Computed values

gas-phase reaction Rh2Cl2(PF3)4 → 2 RhCl(PF3)2
functional: r²SCAN-D4//PBE0-D3(BJ)
remark: not checked against measurements
dissociation enthalpy at 298 K: 219.0 kJ/mol

gas-phase reaction [GaCl2(SMe)]2 → 2 GaCl2(SMe)
functional: ωB97M(2)//PBE0-D3(BJ)
remark: not checked against measurements
dissociation enthalpy at 298 K: 159.4 kJ/mol

the gas-phase reaction Al2(CH3)4Cl2 → 2 Al(CH3)2Cl
functional: optB88-vdW//PBE0-D3(BJ)
remark: not checked against measurements
dissociation enthalpy at 298 K: 122.5 kJ/mol

gas-phase reaction [Ba(NMe2)2]2 → 2 Ba(NMe2)2
functional: r²SCAN-D4//PBE0-D3(BJ)
remark: not checked against measurements
dissociation enthalpy at 298 K: 209.0 kJ/mol

gas-phase reaction [InMe2(vinyl)]2 → 2 InMe2(vinyl)
functional: r²SCAN-D4//PBE0-D3(BJ)
remark: not checked against measurements
dissociation enthalpy at 298 K: 87.6 kJ/mol

gas-phase reaction [Ga(iPr)3]2 → 2 Ga(iPr)3
functional: ωB97M-V//PBE0-D3(BJ)
remark: the dimer is a loose pair
dissociation enthalpy at 298 K: 34.8 kJ/mol
Gibbs energy of reaction at 298 K and 1 bar: -19 kJ/mol
Gibbs energy of reaction at 500 K and 1 bar: -59 kJ/mol
Gibbs energy of reaction at 700 K and 1 bar: -98 kJ/mol

gas-phase reaction [GaCl2I]2 → 2 GaCl2I
functional: ωB97M(2)//PBE0-D3(BJ)
dissociation enthalpy at 298 K: 92.3 kJ/mol

the gas-phase reaction [VI4]2 → 2 VI4
functional: ωB97M-V//PBE0-D3(BJ)
remark: not checked against measurements; a ground state's spin is unsure; the dimer is a loose pair
dissociation enthalpy at 298 K: 21.3 kJ/mol
Gibbs energy of reaction at 298 K and 1 bar: -33 kJ/mol
Gibbs energy of reaction at 500 K and 1 bar: -74 kJ/mol
Gibbs energy of reaction at 700 K and 1 bar: -117 kJ/mol

gas-phase reaction [Ag(NEt2)]2 → 2 Ag(NEt2)
functional: r²SCAN-D4//PBE0-D3(BJ)
remark: not checked against measurements
dissociation enthalpy at 298 K: 192.7 kJ/mol

gas-phase reaction [In(NH2)]2 → 2 In(NH2)
functional: r²SCAN-D4//PBE0-D3(BJ)
remark: not checked against measurements
dissociation enthalpy at 298 K: 125.9 kJ/mol

gas-phase reaction [BH2(OEt)]2 → 2 BH2(OEt)
functional: ωB97M-V//PBE0-D3(BJ)
remark: not checked against measurements
dissociation enthalpy at 298 K: 49.7 kJ/mol
Gibbs energy of reaction at 298 K and 1 bar: -11 kJ/mol
Gibbs energy of reaction at 500 K and 1 bar: -53 kJ/mol
Gibbs energy of reaction at 700 K and 1 bar: -95 kJ/mol

gas-phase reaction [PbMe2]2 → 2 PbMe2
functional: ωB97M-V//PBE0-D3(BJ)
remark: not checked against measurements
dissociation enthalpy at 298 K: 48.2 kJ/mol
Gibbs energy of reaction at 298 K and 1 bar: 0.0 kJ/mol
Gibbs energy of reaction at 500 K and 1 bar: -35 kJ/mol
Gibbs energy of reaction at 700 K and 1 bar: -69 kJ/mol